Calculated properties

Within r2SCAN, a neutral H interstitial in Cd7Se2Te5 in R3m (42-atom cell) (remark: doubtful: the moment doesn't fit the electron count, so bands are partly filled on this k-mesh) is found to have a net spin magnetisation per cell of 0.778 μB and a largest local magnetic moment (spin contribution) of 0.056 μB. Within PBEsol, a neutral missing indium atom in InAl3P3Sb in R3m, no. 160 (32 atoms/cell) (remark: doubtful: the moment doesn't fit the electron count, so bands are partly filled on this k-mesh) is found to have a net spin magnetisation per cell of 0.757 μB and a largest local magnetic moment (spin contribution) of 0.142 μB. Within r2SCAN, a neutral Cd-on-Te antisite (next to 4 Cd) in CdZnTe2 in P-4m2 (32-atom cell) (remark: doubtful: two programs disagree under PBEsol) is found to have a net spin magnetisation per cell of 2 μB. Substitutional silicon on the boron site in Al2BAs3 in I-4m2, no. 119 (1 in every 5 substituted) was studied in HSE06 (remark: doubtful), where its net spin magnetisation per cell equals 0.250 μB and its largest local magnetic moment (spin contribution) equals 0.024 μB. Substitutional nickel on the bismuth site (site 2 of 2) in β-bismuth tantalate (12.5% Ni doping) was studied in PBEsol, where its net spin magnetisation per cell equals 1 μB and its largest local magnetic moment (spin contribution) equals 0.580 μB. Within LAK, substitutional nickel on the zinc site in ecandrewsite (zinc metatitanate) (25% Ni doping) is found to have a net spin magnetisation per cell of 2 μB and a largest local magnetic moment (spin contribution) of 1.688 μB. A neutral missing arsenic atom (site 3 of 3) in Al6PAs5 in C222, no. 21 (48 atoms/cell) was studied in r2SCAN+D3(BJ), where its net spin magnetisation per cell equals 1 μB and its largest local magnetic moment (spin contribution) equals 0.069 μB. Substitutional zirconium on the indium site (site 2 of 2) in Zn3In2Se6 in R3, no. 146 (1 in every 6 substituted) was studied in PBEsol (remark: doubtful), where its net spin magnetisation per cell equals 0.250 μB and its largest local magnetic moment (spin contribution) equals 0.086 μB. Neutral interstitial hydrogen in Sr4CaS5 in I4/mmm, no. 139 (30 atoms/cell) was studied in PBEsol, where its net spin magnetisation per cell equals 1 μB and its largest local magnetic moment (spin contribution) equals 0.411 μB. Within LDA, substitutional cadmium on the indium site (site 2 of 2) in KYIn2Cl6 in R3, no. 146 (1 in every 6 substituted) is found to have a net spin magnetisation per cell of 0.977 μB and a largest local magnetic moment (spin contribution) of 0.254 μB. Neutral zinc on the sodium site in post-perovskite sodium zinc fluoride (30 atoms/cell) was studied in r2SCAN, where its net spin magnetisation per cell equals 0.926 μB and its largest local magnetic moment (spin contribution) equals 0.353 μB. Within r2SCAN+D3(BJ), a neutral missing tin atom in Cu2ZnSnO4 in C2/m, no. 12 (32 atoms/cell) is found to have a net spin magnetisation per cell of 4 μB and a largest local magnetic moment (spin contribution) of 0.372 μB. Within LDA, substitutional nitrogen on the oxygen site (next to 1 As and 3 H) in NaH4AsO5 in P2_1/m, no. 11 (5% N doping) is found to have a net spin magnetisation per cell of 1 μB. Within PBEsol, Ag substituting for Ti in tetragonal PbTiO3 in P4mm (1 in 8) (remark: doubtful: the moment doesn't fit the electron count, so bands are partly filled on this k-mesh) is found to have a net spin magnetisation per cell of 0.852 μB and a largest local magnetic moment (spin contribution) of 0.329 μB. Within HSE06, substitutional manganese on the indium site in w-indium nitride (1 in every 18 substituted) (remark: doubtful: the moment doesn't fit the electron count, so bands are partly filled on this k-mesh) is found to have a net spin magnetisation per cell of 3.75 μB and a largest local magnetic moment (spin contribution) of 3.598 μB. Within PBEsol+D3, neutral interstitial hydrogen in CsClF6 in R-3, no. 148 (24 atoms/cell) is found to have a net spin magnetisation per cell of 1 μB and a largest local magnetic moment (spin contribution) of 0.420 μB. Mn substituting for Zn in Zn2SiO4 in I-42d (1 in 12) was studied in PBEsol+SOC, where its net spin magnetisation per cell equals 4.999 μB, its largest local magnetic moment (spin contribution) equals 4.403 μB and its maximum magnitude of the site-projected orbital moment equals 0.001 μB. Substitutional mercury on the copper site in Cs5CuO2Te in P4/mmm, no. 123 (1 in every 4 substituted) was studied in PBEsol (remark: doubtful: the moment doesn't fit the electron count, so bands are partly filled on this k-mesh), where its net spin magnetisation per cell equals 0.835 μB and its largest local magnetic moment (spin contribution) equals 0.009 μB. Within r2SCAN+rVV10, substitutional gold on the magnesium site in Mg2SnGeN4 in Pmn2_1, no. 31 (1 in every 8 substituted) is found to have a net spin magnetisation per cell of 1 μB and a largest local magnetic moment (spin contribution) of 0.309 μB. A neutral missing potassium atom (10-fold site) in K2P3 in Fddd, no. 70 (40 atoms/cell) was studied in r2SCAN+D4, where its net spin magnetisation per cell equals 0.991 μB and its largest local magnetic moment (spin contribution) equals 0.085 μB. Substitutional lithium on the nickel site in nickel tungstate in P2/c, no. 13 (1 in every 4 substituted) was studied in r2SCAN+rVV10 (remark: not the ground state), where its net spin magnetisation per cell equals 5.001 μB and its largest local magnetic moment (spin contribution) equals 1.494 μB. Substitutional molybdenum on the tantalum site in B-tantala (25% Mo doping) was studied in PBEsol, where its net spin magnetisation per cell equals 1 μB and its largest local magnetic moment (spin contribution) equals 0.685 μB. Substitutional hafnium on the rhodium site in A15 Cr3Rh (12.5% Hf doping) was studied in PBEsol (remark: doubtful), where its net spin magnetisation per cell equals 1.863 μB and its largest local magnetic moment (spin contribution) equals 0.128 μB. Within mBEEF, a neutral missing platinum atom (site 5 of 5) in NbMnPt14 in P4/mmm, no. 123 (32 atoms/cell) (remark: doubtful) is found to have a net spin magnetisation per cell of 8.478 μB.